Within r²SCAN with semicore states, an O atom (bonded to 1 Ga and 2 Zn at 1.84 to 1.94 Å) (the lower in coupling of 2 such) in amorphous GaZnO_x (Ga/Zn = 1/2) (quenched sample no. 5, free of defects) (remark: such values missed their lab check; a learned potential made the glass) is found to have a C_Q (e²qQ/h) of ¹⁷O of 5.33 MHz.